Calculated properties

Compound & Space group & Case & Method & Remark & Result & observed \\
\hline
Ca4TiN4 & P-1 & interstitial N (N_i) & r²SCAN with HSE06 band edges & - & unpaired electrons (charge +2) 1; unpaired electrons (charge +1) 2; unpaired electrons (charge 0) 1; unpaired electrons (charge -1) 0.00 & - \\
chalcopyrite In0.5Al0.5As & I-42d & Al vacancy defect (VAl) & r²SCAN+rVV10 with HSE06 band edges & further charges may be stable & emission width at 300 K (electron capture at charge -1) 0.20 eV & - \\
GdInO3 & P6_3cm & neutral O vacancy defect (VO), site 4b at 1/3 2/3 0.25, O-rich & r2SCAN meta-GGA & - & formation energy 4.05 eV & - \\
huntite-type HoAl3(BO3)4 & - & B on the Al site (BAl), in the growth that favours it most & r²SCAN with HSE06 band edges & further charges may be stable & formation energy with Fermi level in mid gap 2.85 eV & - \\
Ga2AlN3 (132) & Imm2 & terminated by Ga2AlN3 over Ga2AlN3, from the bulk band edges & HSE06 hybrid DFT & - & ionization potential 6.62 eV & - \\
inverse spinel MgGa2O4 & Imma & Si on Ga's site, site 4e at 0 0.25 0.63, in the growth that favours it most & r²SCAN with HSE06 band edges & - & formation energy with Fermi level in mid gap -0.67 eV & - \\
ordered Ba0.2Sr0.8O (010) & C2/m & terminated by BaSr4O5 over BaSr4O5 & r2SCAN meta-GGA & - & filled surface states above valence top 0.61 eV; empty surface states below conduction bottom 0.64 eV; tensile surface stress averaged over directions 0.7 N/m & - \\
Mn3Nb(PO4)4 & P1 & (101) surface, ending in O over O and O, from the bulk band edges & r²SCAN+U & - & ionization potential 6.97 eV & - \\
Er2Ge2O7 & P41212 & Mg on Er's site & r²SCAN with HSE06 band edges & - & unpaired electrons outside 4f shells (charge +1) 0.00; unpaired electrons outside 4f shells (charge 0) 1; unpaired electrons outside 4f shells (charge -1) 0.00 & - \\
TiO2(B) & C2/m & interstitial H & r²SCAN with HSE06 band edges & further charges may be stable & zero phonon line (hole capture at charge 0) 4.00 eV; relaxation energy (hole capture at charge 0) 0.58 eV; mean phonon energy (hole capture at charge 0) 93 meV; lower bound on the Huang Rhys factor (hole capture at charge 0) 6.2; classical barrier to nonradiative capture (hole capture at charge 0) 5.07 eV; emission peak if radiative (hole capture at charge 0) 3.42 eV & - \\
ordered SrSe0.75S0.25 & R-3m & hole self-trapping & r²SCAN+rVV10 & no self-trapped carrier was found & trapping energy 0.00 eV & - \\
Mg3CdTe4 & P-43m & (210) surface, ending in half a plane of Mg over half a plane of Te, Mg (out of MgCd) and 2 Te and, on the other side, ending in Cd (out of MgCd) over half a plane of Te, half a plane of Mg and 2 Te & r²SCAN+rVV10 & - & mean surface energy 0.52 J/m²; filled surface states above valence top 0.29 eV; mean tensile surface stress averaged over directions 0.0 N/m & - \\
ScInS3 & Cmc2_1 & Mg replacing Sc (MgSc) & HSE06 hybrid DFT & - & transition level above valence band (+1/-1) 0.30 eV; transition level below conduction band (+1/-1) 2.38 eV & - \\
BiInTeS2 & P2_1/m & F replacing Te (FTe), in the growth that favours it most & r²SCAN+rVV10 with HSE06 band edges & - & formation energy with Fermi level at valence band top (charge +1) -0.47 eV; formation energy with Fermi level at valence band top (charge -1) 1.90 eV & - \\
monoclinic HfO2 & P21/c & Lu on Hf's site next to interstitial F & HSE06 hybrid DFT & the host may rearrange around Lu_Hf–F_i(-1); Lu_Hf–F_i can rearrange into a lower defect; the host may rearrange around F_i(0); F_i can rearrange into a lower defect & binding energy (positive if they attract) (Lu_Hf(-1) + F_i(0) → Lu_Hf–F_i(-1)) 0.47 eV & - \\
B-type Dy2O3 & - & N replacing O (NO), site 2a at 0 0 0 & r²SCAN with HSE06 band edges & further charges may be stable; 4f levels left out & transition level above valence band (+3/0) 1.30 eV; transition level below conduction band (+3/0) 4.26 eV; transition level above valence band (0/-1) 2.04 eV; transition level below conduction band (0/-1) 3.52 eV & - \\
TiFe & Pm-3m & (100) surface, ending in half a plane of Fe over Ti & r2SCAN meta-GGA & - & tensile surface stress averaged over directions 1.7 N/m & - \\
CuIr2O6 (001) & P4_2/mnm & terminated by half a layer of CuO2 over IrO2 & r2SCAN meta-GGA & - & moment within spheres of topmost atoms (Cu) 0.02 μB & - \\
rock-salt VN & Fm-3m & dilute B replacing N (B_N) & r2SCAN meta-GGA & - & heat of solution at saturation 1.59 eV; change of volume 0.7 Å³ per solute atom & - \\
BaCaCuO3 (11-1) & C2/m & terminated by Ca over 2 O, from the bulk band edges & r2SCAN meta-GGA & - & electron affinity 2.34 eV & - \\
Zn4V2O9 & P2_1 & interstitial Zn (Zn_i) & r²SCAN with HSE06 band edges & - & unpaired electrons (charge +2) 0.00; unpaired electrons (charge +1) 1; unpaired electrons (charge 0) 2 & - \\
R-Nb2O5 (311) & C2/m & terminated by half a layer of O over half a layer of Nb, half a layer of O and O, from the bulk band edges & r2SCAN meta-GGA & - & electron affinity 5.98 eV & Nb2O5 (phase not stated): electron affinity 4.33 eV \\
tetradymite Bi2Te2S & - & F replacing S (FS) & r²SCAN+rVV10 with HSE06 band edges & further charges may be stable & transition level above valence band (+1/0) 0.78 eV; transition level below conduction band (+1/0) 0.00 eV & - \\
Li2O & Fm-3m & (331) surface, ending in Li over O, from the bulk band edges & r2SCAN meta-GGA & - & ionization potential 4.87 eV & - \\